Relaxed structures from a DFT study of B on N's site next to a vacancy of N in BN (P63/mmc); at the measured lattice

They can include metastable forms, forms that only their symmetry keeps from distorting, and reference structures, such as a clean host or a free molecule. Many lattices were held, and may come from another functional. Learned potentials proposed many of the starting structures, and made any amorphous part.

A supercell with the defect (85 B and 82 N atoms, net moment 1 μB), relaxed in HSE06:
167
Lattice="-8.764 6.5056 -6.661 -8.764 6.5056 6.661 8.764 6.5056 -6.661" pbc="T T T"
B -1.039 11.97 -11.652
B -1.121 13.596 -11.646
B -6.26 9.399 -8.324
B -3.756 9.399 -8.327
B -1.253 9.398 -8.329
B 1.251 9.398 -8.333
B 3.757 9.398 -8.329
N -5.007 10.121 -8.325
N -2.504 10.121 -8.326
N 0 10.121 -8.333
N 2.504 10.121 -8.338
B -5.007 11.568 -8.327
B -2.503 11.568 -8.323
B -0.003 11.568 -8.33
N -6.259 12.29 -8.324
N -3.756 12.29 -8.323
N -1.252 12.289 -8.308
B -6.259 13.736 -8.324
B -3.754 13.736 -8.326
B -1.252 13.735 -8.333
N -5.008 14.458 -8.322
N -2.504 14.458 -8.319
B -5.007 15.903 -8.323
N -6.26 16.627 -8.314
N 6.318 4.974 -4.996
N -6.289 5.113 -4.996
N -3.755 5.101 -4.996
N -1.243 5.087 -4.996
N 1.268 5.071 -4.997
N 3.789 5.052 -4.997
B -4.989 5.837 -4.996
B -2.488 5.818 -4.996
B 0.018 5.801 -4.996
B 2.531 5.783 -4.997
B 5.068 5.765 -4.995
B -7.433 5.928 -4.999
N 0.016 7.246 -4.997
N 2.506 7.229 -4.997
N 4.991 7.213 -4.993
N -7.39 7.317 -5.003
N -4.946 7.275 -4.997
N -2.472 7.262 -4.996
B 3.756 7.944 -4.995
B 6.243 7.921 -4.988
B -8.633 8.047 -4.998
B -6.155 8.034 -5
B -3.703 8.001 -4.996
B -1.224 7.981 -4.996
B 1.266 7.962 -4.997
N -3.72 9.446 -4.997
N -1.23 9.427 -4.996
N 1.265 9.408 -4.996
N 3.766 9.395 -4.996
N -8.69 9.471 -4.999
N -6.201 9.468 -4.999
B -9.993 10.12 -4.995
B 0.02 10.143 -4.996
B 2.519 10.123 -4.996
B -7.458 10.193 -4.999
B -4.963 10.188 -4.997
B -2.474 10.164 -4.996
N -10 11.573 -4.996
N -7.479 11.628 -4.997
N -4.986 11.633 -4.996
N -2.489 11.61 -4.996
N 0.01 11.589 -4.996
B -8.751 12.31 -4.997
B -3.738 12.344 -4.995
B -1.238 12.323 -4.996
B -6.242 12.359 -4.996
N -8.76 13.757 -4.996
N -6.267 13.808 -4.995
N -3.756 13.79 -4.995
N -1.25 13.768 -4.996
B -10.021 14.444 -4.997
B -7.535 14.519 -4.995
B -5.012 14.514 -4.995
B -2.5 14.498 -4.995
N -10.034 15.881 -4.997
N -7.572 15.993 -4.995
N -5.031 15.963 -4.995
B -8.855 16.697 -4.995
B -6.292 16.669 -4.995
B -2.503 2.891 -1.662
B 0 2.892 -1.66
N -3.756 3.615 -1.668
N -1.252 3.615 -1.662
N 1.253 3.616 -1.661
B -6.26 5.061 -1.675
B -3.755 5.06 -1.667
B -1.252 5.06 -1.661
B 1.253 5.061 -1.663
N -7.513 5.784 -1.685
N -5.008 5.784 -1.675
N -2.504 5.784 -1.665
N 0 5.784 -1.661
B -7.514 7.231 -1.674
B -5.008 7.23 -1.67
B -2.504 7.229 -1.664
B 0 7.229 -1.661
N -8.763 7.953 -1.666
N -6.26 7.953 -1.673
N -3.756 7.952 -1.667
N -1.252 7.952 -1.662
N 1.252 7.953 -1.659
B -11.267 9.396 -1.668
B -8.764 9.398 -1.67
B -6.26 9.399 -1.668
B -3.756 9.399 -1.665
B -1.253 9.398 -1.663
B 1.251 9.398 -1.659
N -12.52 10.121 -1.661
N -10.016 10.121 -1.668
N -7.511 10.121 -1.669
N -5.007 10.121 -1.666
N -2.504 10.121 -1.665
N 0 10.121 -1.658
B -15.024 11.567 -1.656
B -12.519 11.566 -1.664
B -10.016 11.566 -1.669
B -7.511 11.567 -1.668
B -5.007 11.568 -1.665
B -2.503 11.568 -1.667
B -0.003 11.568 -1.661
N -13.772 12.289 -1.655
N -11.268 12.289 -1.665
N -8.764 12.289 -1.669
N -6.259 12.29 -1.667
N -3.756 12.29 -1.667
N -1.252 12.289 -1.681
B -13.772 13.736 -1.662
B -11.268 13.735 -1.667
B -8.764 13.735 -1.669
B -6.259 13.736 -1.667
B -3.754 13.736 -1.664
B -1.252 13.735 -1.657
N -15.024 14.458 -1.658
N -12.52 14.458 -1.664
N -10.016 14.458 -1.668
N -7.512 14.459 -1.672
N -5.008 14.458 -1.668
N -2.504 14.458 -1.669
N -2.491 2.887 1.669
B -3.738 3.608 1.666
N -6.255 5.063 1.665
N -3.749 5.057 1.665
B -7.502 5.796 1.665
B -5.003 5.776 1.665
B -2.497 5.775 1.665
N -7.512 7.242 1.664
N -5.015 7.218 1.664
N -2.506 7.217 1.664
B -3.765 7.927 1.664
B -8.76 7.974 1.665
B -6.26 7.956 1.664
N -11.274 9.438 1.666
N -8.765 9.419 1.665
N -6.264 9.401 1.664
N -3.78 9.363 1.663
B -10.014 10.148 1.665
B -7.509 10.133 1.664
B -5.01 10.115 1.664
B -2.538 10.062 1.664
B -12.526 10.162 1.666
N -7.513 5.784 5.016
B -7.514 7.232 5.004
N -8.763 7.953 4.998
